First-principles data

1. TiNb5CrWC4 (Pm): PBE (remark: doubtful: it includes the strain energy of another functional's geometry) enthalpy of mixing ΔH_mix from the Pm end members TiNb5W2C4 and TiNb5Cr2C4 7.434 meV per atom